Simulation summary

- GdCo2B2, (101)-oriented film, thickness ≈ 10 Å, Pt substituted for the outermost Co: r2SCAN meta-GGA calculated energy band gap 0.00 eV
- LuPtP (P-6m2), (11-20) face, 8.1 Å slab: HSE12s+SOC calculated energy band gap 0.00 eV
- In2AlTe4 (I-42m), (101) face, 17.0 Å slab: HSE06 hybrid DFT calculated energy band gap 0.00 eV
- LaFeSi (P4/nmm): GGA-PBEsol calculated energy band gap 0.00 eV